Computed values

trigonal GeSi3C3Sn(11-20) [No. 156], 8.3 Å film by LDA -> mean nearest-neighbor separation 1.934 Å, slab thickness between the outermost nuclei 8.622 Å, shortest interatomic distance d_min 1.742 Å
monoclinic YSc3InN5 [No. 8], neutral scandium vacancy (site 3 of 3), 30-atom cell by PBE (remark: doubtful) -> total spin magnetic moment of the cell 0.230 μ_B, maximum local spin moment 0.038 μ_B
monoclinic ordered WS1.5Se0.5 [No. 10], 2D sheet, 2 layers by LDA -> calculated band gap 1.3 eV
hexagonal HfVN2 [No. 187], neutral hydrogen at an interstitial site, 32-atom cell by SCAN -> density of states within about 0.4 eV of the Fermi energy 0.597 states/eV per atom
Hg5Se4Te [I-4m2] by PBEsol -> bulk modulus B0 49 GPa
rhombohedral ordered AlP0.2As0.8 [No. 160], neutral aluminum vacancy (site 5 of 5), 30-atom cell by PBE (remark: doubtful: the moment doesn't fit the electron count, so bands are partly filled on this k-mesh) -> total spin magnetic moment of the cell 0.688 μ_B, maximum local spin moment 0.170 μ_B
NbSnS4, 2D sheet by LDA -> density of states within about 0.4 eV of the Fermi energy 0.352 states/eV per atom
rhombohedral ScGa3O6 [No. 146] by SevenNet-l3i5 (machine-learned potential) -> ΔEf -2.2 eV/atom
InAs, thin film exposing the (110) face, about 9 Å thick, with Sb for the outermost As by PBEsol -> ionization potential 4.5 eV
β-Si3N4(0001), 7.3 Å film by PBEsol (remark: doubtful: it includes the strain energy of another functional's geometry) -> E_surf 2.9 J/m2; vs experimental value: Si3N4 (phase not stated): mean surface energy 1.8 J/m² (clean powder surface)
Mg3ZnO4 [P-42m], neutral Zn vacancy, under -1% of biaxial strain in the (001) plane, 32-atom cell by PBEsol+U -> total spin magnetic moment of the cell 2 μ_B, maximum local spin moment 0.333 μ_B
orthorhombic BaCoMnGe2(010) [No. 43], 8.0 Å film by PBE (remark: doubtful) -> mean nearest-neighbor separation 2.546 Å, slab thickness between the outermost nuclei 6.465 Å, shortest interatomic distance d_min 2.283 Å
cubic Cs2PtH6(110) [No. 225], 6.3 Å film by PBEsol -> ionization potential 5.1 eV
monoclinic ordered MoSe1.25S0.75 [No. 8], neutral selenium vacancy (site 2 of 5), 24-atom cell, from the pure elements by r2SCAN+D3(BJ) -> defect formation energy 3.0 eV
tetragonal Mo2CuAl5 [No. 123], neutral copper antisite on the molybdenum site (next to 12 Al), 32-atom cell, from the pure elements by PW91 (remark: doubtful: it includes the strain energy of another functional's geometry) -> defect formation energy 1.3 eV
cubic WO3, nitrogen dopant on an oxygen site, 1 in 24 by PBEsol -> total spin magnetic moment of the cell 1 μ_B, maximum local spin moment 0.463 μ_B
PdNiSi2 [Pmn21] by PBEsol (remark: doubtful: it includes the strain energy of another functional's geometry) -> ΔEf -0.5 eV/atom
monoclinic ordered Ga0.875Al0.125As [No. 6] by r2SCAN -> calculated widest gap in the density of states around EF 1.071 eV, calculated electronic gap between occupied and empty levels 1.071 eV
rhombohedral RuNi2AgAl4 [No. 166] by PBE -> density of states within about 0.4 eV of the Fermi energy 0.313 states/eV per atom
Au6CdZrS6 [R3] by WC -> ΔEf -0.3 eV/atom
tetragonal ordered Zn0.5Cd0.5S [No. 115] by LDA -> mean atomic volume 21 Å^3/atom
NiAs-type IrSn(10-10), 6.9 Å film by PBE -> calculated band gap 0.0 eV
β1-NiZn [P4/mmm], (110) surface, 11.3 Å film by PBEsol -> E_surf 1.9 J/m2
monoclinic ordered Ta1.5Nb0.5GeSe [No. 5] by WC -> mean atomic volume 18 Å^3/atom